First-principles data

r2SCAN gives Pd₅AgBe₄ in P4/mmm a formation enthalpy of -0.51 eV per atom.